First-principles data

Formula	Symmetry	Theory	Remark	Result
Ta3Nb2	I4/mmm, tetragonal	r2SCAN meta-GGA	-	resistivity times mean free path along worst axis 5.13 ×10⁻¹⁶ Ω m²
Y3Ni6Al2	Im-3m, cubic	r2SCAN meta-GGA	-	colour CIELAB (L*) 84; colour CIELAB (a*) -1; colour CIELAB (b*) 12; colour CIELAB (C*) 12
Mg18Al11	Cm, monoclinic	r2SCAN meta-GGA	metallic, and in good metals electrons carry most of the heat	bulk over shear modulus 2.04; longitudinal sound speed 6.43 km/s; transverse sound speed 3.51 km/s; mean sound speed 3.91 km/s; Debye temperature 429 K; minimum lattice thermal conductivity 1.0 W/(m K)
CsPbErBr6	P312, trigonal	r2SCAN+rVV10 shifted to the HSE06 gap	-	refractive index at long wavelengths 1.83; electronic permittivity 3.34; refractive index at 589 nm 1.88; birefringence at long wavelengths 0.039; birefringence at 589 nm 0.047; Abbe number 22
Na2CoCuH6	P-3m1	r2SCAN meta-GGA	-	mean electron mass 0.65 m_e
Sr6N3I2Cl	P-3m1, trigonal	r2SCAN+rVV10	-	mean electron mass 0.56 m_e
Fr2MoO2S2	C2/c, monoclinic	r2SCAN+rVV10	-	mean Bader charge (Fr) 0.87 e; mean Bader charge (Mo) 2.20 e; mean Bader charge (O) -1.03 e; mean Bader charge (S) -0.94 e
PbH4Se	Cmcm, orthorhombic	r2SCAN+rVV10	-	mean Bader charge (Pb) 0.90 e; mean Bader charge (H) -0.01 e; mean Bader charge (Se) -0.86 e
WNi12Ge3	P4/mmm, tetragonal	r2SCAN meta-GGA	-	resistivity times mean free path along worst axis 60.8 ×10⁻¹⁶ Ω m²
Ba2PtH6	Cmce, orthorhombic	r2SCAN shifted to the HSE06 gap	-	calculated onset above band gap 0.03 eV; onset of direct absorption at 10 per μm 2.80 eV; direct absorption at 589 nm 0.00 per μm; efficiency of an ideal solar cell 0.5 μm thick by direct absorption 8.2 %
Rb2KPu3O12	R-3m, rhombohedral	r2SCAN shifted to the HSE06 gap	-	refractive index at 589 nm (across c) 2.44; refractive index at 589 nm (along c) 2.09
K2RhS2	Immm, orthorhombic	r2SCAN meta-GGA	-	largest spin moment within a sphere 0.48 μB